r2SCAN with half a core hole run on In-Zn-O in the amorphous phase (In:Zn at. ratio 2:1), O atom (neighbours Zn at 1.98 Å (which has 4 O), In at 2.20 Å (6 O), In at 2.26 Å (5 O), Zn at 2.27 Å (5 O)), defect-free, quenched sample 4, 1 eV broadening, energy scale calibrated to ZnO's measured peak (remark: not checked against measurements; a learned potential made the glass) finished: O K-edge absorption intensity at the top of peak 1 of 3 (as a cross section) = 1.31 Mb, peak absorption cross section at the oxygen K edge (2nd peak out of 3) = 1.08 Mb, peak absorption cross section σ_peak at the oxygen K edge (3rd peak out of 3) = 0.40 Mb
rev-vdW-DF2 run on SiH3N(CH3)2* → SiH2N(CH3)2* + H* reaction on PF3-precovered (3.1 PF3/nm²) RuSi(110) of CsCl type with Ru/Si termination, 0.97 nm² cell finished: Si-H bond length in the transition state (breaking bond) = 3.31 Å, ν‡ (magnitude of the imaginary frequency, fixed slab) = 441 cm⁻¹, net adsorbate charge at the transition state from Bader analysis = -0.05 e, ZPE correction to the forward barrier = -0.07 eV
DFT-r2SCAN run on zinc-blende ZnS (No. 216), Al-vacancy pair (Al(Zn)–Va(S)), in its lowest form at each charge (remark: the pair may not be bound; not checked against measurements) finished: trace of the relaxation volume tensor for q = +1, EF at the VBM = -6.5 Å³, V_rel (q = +1, EF = CBM) = 2.9 Å³, lower bound over defect orientations of the formation energy change per unit tensile biaxial strain in the (001) plane, charge +1, Fermi level at VBM = 4 meV/%, maximum dE_f/dε over defect orientations for biaxial tensile strain in the (001) plane, q = +1, EF at the VBM = 69 meV/%, rate of change of the formation energy with uniaxial-stress tensile strain along [110], q = +1, Fermi energy at the valence band edge, lowest value over orientations = -4 meV/%, formation energy change per unit tensile strain under [110] uniaxial stress, highest value over orientations, q = +1, EF at the valence band maximum = 70 meV/%
TASK run on an N dangling bond (backed by two Ga and one Al) near the interface of Si3N4 on the polar faces of Al0.25Ga0.75N, 1.1 Å into the Al0.25Ga0.75N from interface 2, the N face, (000-1), of Al0.25Ga0.75N against Si3N4 (remark: one site in one model; the same calculation in HSE06 failed its lab check on Si and SiC) finished: E(0/-1) − EV, with EV of Al0.25Ga0.75N = 1.05 eV